DFT (r2SCAN) run on B2S3 [Cm], (22-1) surface (remark: may be polar) finished: E_surf = 0.3 J m-2
DFT (r2SCAN) run on CaMnTiN3 [Pmmn] finished: ΔHf = -1.3 eV atom⁻¹
DFT (PBEsol) run on TaV3Al12 [P42/mnm] finished: ΔHf = -0.3 eV atom⁻¹
DFT (r2SCAN) run on La2O3 [R-3m] finished: ΔHf = -3.5 eV atom⁻¹; vs expt.: La2O3 (A-type hexagonal, P-3m1): formation enthalpy = -1793.7 kJ/mol